[r2SCAN] SnGe3 (Imm2): energy of formation = 0.08 eV/atom
[r2SCAN] SrPb3Ge2Se8 (C2): energy of formation = -0.77 eV/atom
[PET-OMat-S+D3(BJ) (machine-learned potential)] InGaAl6P4As4 (Imm2): energy of formation = -0.42 eV/atom
[r2SCAN+SOC] YSc2PtGa3Ge2 (Amm2) (remark: doubtful: it includes the strain energy of another functional's geometry): energy of formation = -0.87 eV/atom